{"compound": "ordered HgSe0.2S0.8", "space_group": "P3m1", "method": "HSE06 hybrid DFT", "theoretical bandgap [eV]": 0.08}
{"compound": "CoPaF6", "space_group": "R-3", "method": "HSE06 hybrid DFT", "theoretical bandgap [eV]": 3.11}
{"compound": "BaLa2Sc2O7", "space_group": "P42/mnm", "method": "HSE06 hybrid DFT", "theoretical bandgap [eV]": 5.33}
{"compound": "CsRb4Zn3F12", "space_group": "Im-3m", "method": "r2SCAN meta-GGA", "theoretical bandgap [eV]": 0.00}